Simulation summary

When C on N's site with added H near the interface of SiO2 on the polar faces of GaN (3.9 Å into the GaN from interface 1, the Ga face, (0001), of GaN against SiO2) is calculated with hybrid DFT (HSE06) (remark: one site in one model), the spin-only total magnetic moment of the supercell, charge state 0 is 0.00 Bohr magnetons.
We ran hybrid DFT (HSE06) on O vacancy decorated with 2 H atoms near the amorphous La2O3/amorphous SiO2 interface (6.0 Å into the amorphous SiO2 from interface 1) (remark: one site in one model; the passivant doesn't stay bonded at the defect) and found that its spin-only total magnetic moment of the supercell, charge state +4 is 0.00 Bohr magnetons.
We ran hybrid DFT (HSE06) on an O vacancy with added 2 H near the interface of HfO2/SiO2 on Si(001) (0.1 Å into the amorphous SiO2 from interface 1, the upper (001) face of Si against SiO2) (remark: one site in one model; the passivant doesn't stay bonded at the defect) and found that its spin-only total magnetic moment of the supercell, charge state +2 is 0.00 Bohr magnetons.
When N on O's site with added H near the interface of amorphous Al2O3 on amorphous InGaZnO4 (6.6 Å into the amorphous InGaZnO4 from interface 2) is calculated with hybrid DFT (HSE06) (remark: one site in one model; its depth differs with its charge), the spin-only total magnetic moment of the supercell, charge state +2 is 0.00 Bohr magnetons.
We ran hybrid DFT (HSE06) on a near-interface V_O–H defect in the Al2O3/GaN(0001) stack (1.1 Å into the amorphous Al2O3 from interface 2, the N face, (000-1), of GaN against Al2O3) (remark: one site in one model; the passivant doesn't stay bonded at the defect; its depth differs with its charge) and found that its spin-only total magnetic moment of the supercell, charge state +2 is 1 Bohr magnetons, its shortest bond distance from the H atom, to a neighbouring O, charge state +2 is 1.064 Å, its IAO partial charge on H (charge state +2) is 0.39 e and its Hirshfeld spin population of the most spin-polarized atom, Al, charge state +2 is 0.33 Bohr magnetons.
When V_N defect in the interface region of Si3N4 on Si(111) (2.4 Å into the amorphous Si3N4 from interface 1, at a site bonded to 3 Si) is calculated with hybrid DFT (HSE06) (remark: one site in one model; the defect moves or rebonds away from this site), the spin-only total magnetic moment of the supercell, charge state -1 is 0.00 Bohr magnetons and the closest Si–Si distance across the vacancy at charge -1 is 2.59 Å.
We ran r²SCAN+rVV10 on a single Cl atom on free-standing monolayer 1H-MoS2 with O substituting one S in the top layer (at the transition state for passing through) (remark: bonds of the sheet break open; new bonds form within the sheet) and found that its M_tot (spin) is 1 Bohr magnetons.
When an As dangling bond backed by one each of Al, Ga and In, with an Br atom added, near the interface of Al2O3 on As-terminated In0.5Ga0.5As(001) (0.8 Å into the In0.5Ga0.5As from interface 2, the lower As-terminated (001) face of In0.5Ga0.5As against Al2O3) is calculated with hybrid DFT (HSE06) (remark: one site in one model; the passivant doesn't stay bonded at the defect; the defect moves or rebonds away from this site), the spin-only total magnetic moment of the supercell, charge state -1 is 1 Bohr magnetons, the shortest bond distance from the Br atom, to a neighbouring Al, charge state -1 is 2.453 Å, the IAO partial charge on Br (charge state -1) is -0.16 e and the Hirshfeld spin population of the most spin-polarized atom, As, charge state -1 is 0.19 Bohr magnetons.
We ran hybrid DFT (HSE06) on an N vacancy near the interface of SiO2 on Si3N4 (model 2) (2.2 Å into the amorphous Si3N4 from interface 2, at a site bonded to 3 Si) (remark: one site in one model) and found that its spin-only total magnetic moment of the supercell, charge state +2 is 1 Bohr magnetons, its closest Si–Si distance across the vacancy at charge +2 is 3.35 Å and its Hirshfeld spin population of the most spin-polarized atom, Si, charge state +2 is 0.24 Bohr magnetons.
We ran hybrid DFT (HSE06) on Te on S's site beside a vacancy of S across the layer in free-standing monolayer 2H-MoS2 (remark: such sites, shapes and spins missed their lab check) and found that its net magnetic moment from spin at q = +1 is 1 Bohr magnetons, its minimum Te–Mo distance for defect charge +1 is 2.67 Å, its Bader charge of Te for the defect in charge state +1 is -0.09 e, its net magnetic moment from spin at q = 0 is 0.0 Bohr magnetons, its minimum Te–Mo distance for defect charge 0 is 2.66 Å and its Bader charge of Te for the defect in charge state 0 is -0.12 e.
When an O vacancy near the interface of amorphous SiO2 on monolayer MoS2 (3.2 Å into the amorphous SiO2 from interface 2, at a site bonded to 2 Si) is calculated with HSE06+D3(BJ) (remark: one site in one model), the spin-only total magnetic moment of the supercell, charge state +1 is 1 Bohr magnetons, the closest Si–Si distance across the vacancy at charge +1 is 2.97 Å and the Hirshfeld spin population of the most spin-polarized atom, Si, charge state +1 is 0.35 Bohr magnetons.
When one He atom on free-standing graphene with a four-atom hole (one C and its three neighbours) (at the transition state for passing through) is calculated with HSE06-D3(BJ) on r²SCAN+rVV10 geometries (remark: the spin state depends on the k-mesh), the M_tot (spin) is 1 Bohr magnetons.
We ran hybrid DFT (HSE06) on Ga_Al near the Al2O3/Al0.25Ga0.75N(0001) interface (4.8 Å into the amorphous Al2O3 from interface 1, the Ga face, (0001), of Al0.25Ga0.75N against Al2O3, at a site bonded to 4 O) (remark: one site in one model) and found that its spin-only total magnetic moment of the supercell, charge state -2 is 0.00 Bohr magnetons, its shortest bond distance from the Ga atom, to a neighbouring O, charge state -2 is 1.849 Å and its IAO partial charge on Ga (charge state -2) is 0.65 e.
We ran hybrid DFT (HSE06) on complex of F_S and an adjacent in-plane V_S in a free-standing 2H-phase WS2 monolayer (remark: such sites, shapes and spins missed their lab check) and found that its net magnetic moment from spin at q = +1 is 0.0 Bohr magnetons, its minimum F–W distance for defect charge +1 is 2.17 Å, its Bader charge of F for the defect in charge state +1 is -0.74 e, its net magnetic moment from spin at q = 0 is 1 Bohr magnetons, its minimum F–W distance for defect charge 0 is 2.21 Å and its Bader charge of F for the defect in charge state 0 is -0.74 e.
When an As dangling bond (backed by two Ga and one As) with added F near the interface of Al2O3 on As-terminated GaAs(001) (1.2 Å into the GaAs from interface 2, the lower As-terminated (001) face of GaAs against Al2O3) is calculated with hybrid DFT (HSE06) (remark: one site in one model; the passivant doesn't stay bonded at the defect; the defect moves or rebonds away from this site), the spin-only total magnetic moment of the supercell, charge state 0 is 0.00 Bohr magnetons, the shortest bond distance from the F atom, to a neighbouring Al, charge state 0 is 1.870 Å and the IAO partial charge on F (charge state 0) is -0.54 e.
We ran hybrid DFT (HSE06) on interstitial O near the interface of Al2O3 on Si(001) (0.6 Å into the Si from interface 2, the lower (001) face of Si against Al2O3, bonded to 2 Si at charge 0, bonded to 2 Al at charge -2) (remark: one site in one model; its depth differs with its charge) and found that its spin-only total magnetic moment of the supercell, charge state -1 is 1 Bohr magnetons, its shortest bond distance from the O atom, to a neighbouring Si, charge state -1 is 1.621 Å, its IAO partial charge on O (charge state -1) is -0.91 e and its Hirshfeld spin population of the most spin-polarized atom, Si, charge state -1 is 0.47 Bohr magnetons.
We ran hybrid DFT (HSE06) on an N vacancy with added 2 H near the interface of pseudomorphic Al0.25Ga0.75N on GaN(0001) (1.6 Å into the GaN from interface 1, the Ga face, (0001), of GaN against Al0.25Ga0.75N) (remark: one site in one model; the passivant doesn't stay bonded at the defect; its depth differs with its charge) and found that its spin-only total magnetic moment of the supercell, charge state +3 is 0.00 Bohr magnetons.
We ran hybrid DFT (HSE06) on interstitial hydrogen near the interface between SiO2 and Si(110) (3.0 Å into the amorphous SiO2 from interface 2, bonded to 1 O at charge +1, bonded to 1 Si at charge -1) (remark: one site in one model; its depth differs with its charge) and found that its spin-only total magnetic moment of the supercell, charge state -1 is 0.00 Bohr magnetons, its shortest bond distance from the H atom, to a neighbouring Si, charge state -1 is 1.530 Å and its IAO partial charge on H (charge state -1) is -0.28 e.
When interstitial H near the interface of nitrided SiO2 on the polar faces of 4H-SiC (0.3 Å into the amorphous SiO2 from interface 2, the C face, (000-1), of 4H-SiC against nitrided SiO2, bonded to 1 N at charge +1, bonded to 1 C at charge -1) is calculated with hybrid DFT (HSE06) (remark: one site in one model), the spin-only total magnetic moment of the supercell, charge state +1 is 0.00 Bohr magnetons, the shortest bond distance from the H atom, to a neighbouring N, charge state +1 is 1.025 Å and the IAO partial charge on H (charge state +1) is 0.32 e.
When one C atom on free-standing graphene with a divacancy rebuilt as three pentagons and three heptagons (at the transition state for passing through) is calculated with HSE06-D3(BJ) on r²SCAN+rVV10 geometries (remark: bonds of the sheet break open; changing places with one of the sheet's atoms may be far easier), the M_tot (spin) is 1 Bohr magnetons.
When a •N≡Al2Ga dangling bond with an added F, near the interface of SiO2 on polar-face Al0.25Ga0.75N (1.0 Å into the Al0.25Ga0.75N from interface 2, the N face, (000-1), of Al0.25Ga0.75N against SiO2) is calculated with hybrid DFT (HSE06) (remark: one site in one model; the passivant doesn't stay bonded at the defect; the defect moves or rebonds away from this site), the spin-only total magnetic moment of the supercell, charge state -2 is 0.00 Bohr magnetons, the shortest bond distance from the F atom, to a neighbouring Si, charge state -2 is 1.804 Å and the IAO partial charge on F (charge state -2) is -0.50 e.
We ran hybrid DFT (HSE06) on the F-decorated V_O near the interface between amorphous Al2O3 and the (-201) face of β-Ga2O3 (1.0 Å into the amorphous Al2O3 from interface 2) (remark: one site in one model) and found that its spin-only total magnetic moment of the supercell, charge state +1 is 0.00 Bohr magnetons, its shortest bond distance from the F atom, to a neighbouring Al, charge state +1 is 1.831 Å and its IAO partial charge on F (charge state +1) is -0.50 e.
We ran hybrid DFT (HSE06) on an extra carbon atom in an interstitial position near the Al2O3/SiC(0001) boundary (4H polytype) (1.7 Å into the amorphous Al2O3 from interface 2, the C face, (000-1), of 4H-SiC against Al2O3, bonded to 1 Al + 2 O at charge 0, bonded to 2 Al + 1 O at charge -4) (remark: one site in one model; involves a charge that breaks a bond of the interface's own; the defect moves or rebonds away from this site) and found that its spin-only total magnetic moment of the supercell, charge state -3 is 1 Bohr magnetons, its shortest bond distance from the C atom, to a neighbouring O, charge state -3 is 1.200 Å, its IAO partial charge on C (charge state -3) is 0.07 e and its Hirshfeld spin population of the most spin-polarized atom, C, charge state -3 is 0.43 Bohr magnetons.
We ran hybrid DFT (HSE06) on interstitial oxygen near the interface between amorphous SiO2 and the underlying amorphous InGaZnO4 (4.7 Å into the amorphous InGaZnO4 from interface 1, bonded to 1 In + 1 O + 1 Zn at charge +2, bonded to 1 Ga + 1 In + 1 Zn at charge -2) (remark: one site in one model; its depth differs with its charge) and found that its spin-only total magnetic moment of the supercell, charge state +1 is 1 Bohr magnetons, its d(O–O), shortest bond of the O atom, q = +1 is 1.299 Å, its IAO partial charge on O (charge state +1) is -0.22 e and its Hirshfeld spin population of the most spin-polarized atom, O, charge state +1 is 0.47 Bohr magnetons.